Simulation summary

r2SCAN run on Hf2CuIn [I4/mmm] finished: zz component of the Cu electric-field-gradient tensor in its principal axis system = 0.28 ×10²¹ V/m², EFG asymmetry parameter η at the Cu site = 0.00, magnitude of the Cu quadrupole coupling constant = 1.49 MHz, highest Cu NQR frequency = 0.746 MHz, zz component of the In electric-field-gradient tensor in its principal axis system = -0.35 ×10²¹ V/m², EFG asymmetry parameter η at the In site = 0.00
r2SCAN run on Al4PtPd3La2 [P-4m2, tetragonal] finished: zz component of the La electric-field-gradient tensor in its principal axis system = 4.13 ×10²¹ V/m², EFG asymmetry parameter η at the La site = 0.67, magnitude of the La quadrupole coupling constant = 20.6 MHz, highest La NQR frequency = 4.20 MHz
r²SCAN+rVV10 run on C16H14CoN2O5 [P-1, triclinic] finished: zz component of the Co electric-field-gradient tensor in its principal axis system = 12.3 ×10²¹ V/m², EFG asymmetry parameter η at the Co site = 0.41, magnitude of the Co quadrupole coupling constant = 124 MHz, highest Co NQR frequency = 26.2 MHz
r²SCAN+rVV10 run on Cs2RbAlAs2 [Ibam] finished: zz component of the Cs electric-field-gradient tensor in its principal axis system = -10.6 ×10²¹ V/m², EFG asymmetry parameter η at the Cs site = 0.93, magnitude of the Cs quadrupole coupling constant = 0.877 MHz, highest Cs NQR frequency = 0.170 MHz, zz component of the Rb electric-field-gradient tensor in its principal axis system = -10.7 ×10²¹ V/m², EFG asymmetry parameter η at the Rb site = 0.15
r²SCAN+rVV10 run on C14H10N2Se [C2/c] finished: zz component of the N electric-field-gradient tensor in its principal axis system = -9.12 ×10²¹ V/m², EFG asymmetry parameter η at the N site = 0.38, magnitude of the N quadrupole coupling constant = 4.51 MHz, highest N NQR frequency = 3.81 MHz, zz component of the Se electric-field-gradient tensor in its principal axis system = 28.0 ×10²¹ V/m², EFG asymmetry parameter η at the Se site = 0.89
r2SCAN run on CeMgSn [Pnma] finished: zz component of the Mg electric-field-gradient tensor in its principal axis system = -0.52 ×10²¹ V/m², EFG asymmetry parameter η at the Mg site = 0.91, magnitude of the Mg quadrupole coupling constant = 2.49 MHz, highest Mg NQR frequency = 0.667 MHz, zz component of the Sn electric-field-gradient tensor in its principal axis system = 11.8 ×10²¹ V/m², EFG asymmetry parameter η at the Sn site = 0.15
r²SCAN+U+rVV10 run on CrGdCl6 [C2, monoclinic] finished: zz component of the Gd electric-field-gradient tensor in its principal axis system = 8.68 ×10²¹ V/m², EFG asymmetry parameter η at the Gd site = 0.33, magnitude of the Gd quadrupole coupling constant = 267 MHz, highest Gd NQR frequency = 136 MHz, zz component of the Cr electric-field-gradient tensor in its principal axis system = -0.63 ×10²¹ V/m², EFG asymmetry parameter η at the Cr site = 0.48
r2SCAN run on LaAg3S3 [R-3] finished: zz component of the S electric-field-gradient tensor in its principal axis system = -1.95 ×10²¹ V/m², EFG asymmetry parameter η at the S site = 0.45, magnitude of the S quadrupole coupling constant = 3.28 MHz, highest S NQR frequency = 1.69 MHz